## low-density non-crystalline InGaZnO4 (mass density 5.53 g/cm³), Ga atom (with a share of the trapped electrons; neighbours O at 1.86, 1.88 and 2.03 Å; nearest metal Zn at 2.42 Å; 1.43 Å from the defect) at an O vacancy (charge 0; the missing O was bonded to 1 Ga and 2 Zn; nearest metals Ga at 1.4 Å, Zn at 1.8 Å, Ga at 2.9 Å, Zn at 3.1 Å and Ga at 3.8 Å)
DFT-r2SCAN results
remark: such values missed their lab check; a learned potential made the glass
quadrupole coupling C_Q of ⁷¹Ga: -26.9 MHz
field-gradient asymmetry η: 0.85

## amorphous Ga2O3, Ga atom (bonded to 5 O at 1.83 to 2.19 Å), sample 3, generated by quenching, no defect introduced
r²SCAN with semicore states results
remark: such values missed their lab check; a learned potential made the glass
quadrupole coupling C_Q of ⁷¹Ga: 18.0 MHz

## a-InGaZnO (In:Ga:Zn = 2:3:1), Ga atom (bonded to 4 O; 3.56 Å from the defect) at an O vacancy (charge +2; the missing O was bonded to 1 In and 2 Ga; nearest metals In at 2.1 Å, Ga at 2.3 Å, Ga at 2.5 Å, Ga at 2.6 Å and Ga at 3.5 Å)
DFT-r2SCAN results
remark: such values missed their lab check; a learned potential made the glass
quadrupole coupling C_Q of ⁷¹Ga: 21.4 MHz
field-gradient asymmetry η: 0.80

## amorphous In-Ga-Zn oxide (In:Ga:Zn = 1:2:1), Ga atom (bonded to 5 O; 3.95 Å from the defect) at interstitial H (charge +1; as a hydroxyl; nearest metals Zn at 2.4 Å, In at 2.6 Å, In at 2.6 Å, Ga at 2.9 Å and Ga at 3.0 Å)
DFT-r2SCAN results
remark: such values missed their lab check; a learned potential made the glass
quadrupole coupling C_Q of ⁷¹Ga: -28.7 MHz
field-gradient asymmetry η: 0.51

## a-InGaZnO (In:Ga:Zn = 1:3:6), Ga atom (bonded to 4 O; 3.27 Å from the defect) at an O vacancy holding one H (charge +1; as H on metal; the missing O was bonded to 1 Ga and 2 Zn; nearest metals Ga at 1.8 Å, Zn at 1.9 Å, Zn at 2.3 Å, Zn at 2.6 Å and Ga at 3.3 Å)
DFT-r2SCAN results
remark: such values missed their lab check; a learned potential made the glass
quadrupole coupling C_Q of ⁷¹Ga: 25.3 MHz
field-gradient asymmetry η: 0.27

## a-InGaZnO (In:Ga:Zn = 1:3:2), Ga atom (bonded to 5 O; 3.80 Å from the defect) at an O vacancy holding two H (charge +2; as one H on metal and a hydroxyl; the missing O was bonded to 1 Ga and 3 Zn; nearest metals Ga at 1.7 Å, Zn at 2.1 Å, Zn at 2.2 Å, Zn at 2.7 Å and Ga at 3.0 Å)
LAK on r²SCAN geometries results
remark: such values missed their lab check; a learned potential made the glass; includes a lasting rearrangement of the glass
quadrupole coupling C_Q of ⁷¹Ga: -17.4 MHz